Calculated properties

* orthorhombic K2SiAs2 (space group No. 72), (010) facet: RPBE RPBE molecular adsorption energy of CO2 -0.43 eV
* MgSc6S8 (space group P-1), (1-20) surface: r2SCAN surface energy σ 0.60 J/m²
* Cu12Sb3AsS16 (space group Amm2), (010) surface: r2SCAN work function φ 5.35 eV
* scheelite-type SrWO4, (001) facet: the study of adsorption in HSE06+D4 (starting from r2SCAN's structures) ΔE_ads(CO) at the HSE06-D4 level -0.35 eV, ΔE_ads(H2O) at the HSE06-D4 level -0.83 eV, E_ads(CO) − E_ads(H2O) (HSE06+D4) 0.47 eV
* tetragonal ordered Mg0.25Cd0.25Zn0.5Te (space group No. 82): G0W0@r2SCAN (with r2SCAN's spin-orbit coupling added) calculated G0W0+SOC direct band gap 2.42 eV, calculated minimum direct gap minus fundamental gap from G0W0 with spin-orbit coupling 0.00 eV
* Tc2N (space group P63/mmc): r2SCAN total magnetic moment per atom 0.00 μ_B/atom
* yttrium gallium garnet (Y3Ga5O12): PBEsol rigidity modulus 84 GPa, elastic modulus 217 GPa; vs experiment: shear modulus 92 GPa (garnet, single crystal, average from measured elastic constants, Brillouin scattering), Young's modulus 235 GPa (garnet, single crystal, average from measured elastic constants, Brillouin scattering)
* orthorhombic molybdenum ruthenium phosphide (MoRu3P2) (space group No. 31), (120) facet: r2SCAN work function φ 4.63 eV
* monoclinic copper aluminum rhodium oxide (Cu8Al15RhO32) (space group No. 12): r2SCAN+U average volume per atom 9.4 Å³ per atom
* monoclinic aluminum tantalum oxide (AlTaO4) (space group No. 12), ion: Cu, by: interstitial, directions: 1: r2SCAN (on a learned potential's structures, which DFT didn't relax again where its forces were small, with any size correction from that potential's own relaxations) interstitial Cu migration barrier along the lowest-energy path 0.46 eV
* trigonal Ge3N4 (space group No. 159), (11-20) facet: r2SCAN+rVV10 (remark: may be polar) surface energy σ 2.24 J/m²
* BaCu3Al2 (space group Cmcm): r2SCAN formation energy -0.25 eV per atom
* hexagonal Sc3SiN2 (space group No. 194): r2SCAN rigidity modulus 114 GPa, elastic modulus 275 GPa
* monoclinic CuZnAuSiSe2S2 (space group No. 4), (100) facet: RPBE DFT (RPBE) adsorption energy for H* 0.86 eV
* tetragonal BiZn8Ga15Ge8N32 (space group No. 82): r2SCANh average volume per atom 11.5 Å³ per atom
* HgSb4Te7 (space group P-3m1): HSE06+D3 calculated band-gap energy 0.00 eV